Computed values

crystal  symmetry  theory  result
ordered YHf$_{0.5}$Zr$_{0.5}$As$_2$  P2/m, No. 10  r²SCAN  interband contribution to ε$_2$ at 0.5 eV 11; interband contribution to ε$_2$ at 0.75 eV 9.6; interband contribution to ε$_2$ at 1 eV 7.6; interband contribution to ε$_2$ at 1.25 eV 6.0; interband contribution to ε$_2$ at 1.5 eV 6.2; interband contribution to ε$_2$ at 2 eV 7.9
Y$_6$SnAs$_2$S$_3$  C2/m, No. 12  r²SCAN  interband contribution to ε$_2$ at 0.5 eV 13; interband contribution to ε$_2$ at 0.75 eV 6.9; interband contribution to ε$_2$ at 1 eV 4.7; interband contribution to ε$_2$ at 1.25 eV 4.8; interband contribution to ε$_2$ at 1.5 eV 5.7; interband contribution to ε$_2$ at 2 eV 6.7
CeO  Fm-3m  r2SCAN+U  interband contribution to ε$_2$ at 0.5 eV 44; interband contribution to ε$_2$ at 0.75 eV 21; interband contribution to ε$_2$ at 1 eV 9.2; interband contribution to ε$_2$ at 1.25 eV 14; interband contribution to ε$_2$ at 1.5 eV 11; interband contribution to ε$_2$ at 2 eV 5.7
ScMg$_2$Ag  Cmcm, No. 63  r²SCAN  interband contribution to ε$_2$ at 3 eV 9.1; interband contribution to ε$_2$ at 5 eV 4.4
Sr$_3$Pd$_8$In  R3m, No. 160  r²SCAN  interband contribution to ε$_2$ at 0.5 eV 28; interband contribution to ε$_2$ at 0.75 eV 46; interband contribution to ε$_2$ at 1 eV 44; interband contribution to ε$_2$ at 1.25 eV 39; interband contribution to ε$_2$ at 1.5 eV 35; interband contribution to ε$_2$ at 2 eV 17
HfZrInC  R3m, No. 160  r²SCAN  interband contribution to ε$_2$ at 0.5 eV 34; interband contribution to ε$_2$ at 0.75 eV 30; interband contribution to ε$_2$ at 1 eV 27; interband contribution to ε$_2$ at 1.25 eV 19; interband contribution to ε$_2$ at 1.5 eV 15; interband contribution to ε$_2$ at 2 eV 15
Ba$_2$Zn$_2$Sn  Cmmm, No. 65  r²SCAN  interband contribution to ε$_2$ at 0.5 eV 41; interband contribution to ε$_2$ at 0.75 eV 35; interband contribution to ε$_2$ at 1 eV 24; interband contribution to ε$_2$ at 1.25 eV 25; interband contribution to ε$_2$ at 1.5 eV 16; interband contribution to ε$_2$ at 2 eV 9.7
Zr3PdPt2ZnIn2  Amm2  r²SCAN  interband contribution to ε$_2$ at 3 eV 15; interband contribution to ε$_2$ at 5 eV 11